Q: What does HSE06 hybrid DFT give for wolframite-type zinc tungstate (+2% [010] uniaxial strain)?
A: The maximum first-shell bond length around oxygen is 2.147 angstrom and the average lateral strain is -0.490 %.